Computed values

| Crystal | Space group | System | Functional | Remark | Result |
|---|---|---|---|---|---|
| monoclinic hafnium oxide | P2_1/c | Ba_Hf–H_i complex, charge 0, spin 1/2, about C1 symmetry, nucleus: H with 1 O at 0.97 Å, 1 Hf at 2.37 Å and 1 Ba at 2.95 Å, part of the defect, 5.6 Å from the atom with the most spin | PBEsol on HSE06 geometries | this charge is never the stable one | A_iso(¹H) 0.01 MHz; T(¹H) (A∥ = A_iso + 2T) 0.67 MHz; spin-up minus spin-down electron count in the atom's Voronoi cell 0.000 electrons |
| theta-Al2O3 | C2/m | Ga on Al's site next to interstitial H, charge 0, spin 1/2, on the Al site with 4 O at a mean 1.77 Å, about C1 symmetry, nucleus: H with 1 O at 1.49 Å, part of the defect and with the most spin | r2SCAN on HSE06 geometries | this charge is never the stable one | A_iso(¹H) 911 MHz; T(¹H) (A∥ = A_iso + 2T) 8.45 MHz; spin-up minus spin-down electron count in the atom's Voronoi cell 0.508 electrons |
| GaP (gallium phosphide) | - | Cd_Ga–H_i complex, charge -1, spin 1/2, about C3v symmetry, nucleus: H with 1 P at 1.51 Å, part of the defect and with the most spin | hybrid DFT (HSE06) | this charge is never the stable one | A_iso(¹H) 316 MHz; T(¹H) (A∥ = A_iso + 2T) 0.90 MHz; spin-up minus spin-down electron count in the atom's Voronoi cell 0.180 electrons; s-orbital spin population in the atom's PAW sphere 0.080 electrons |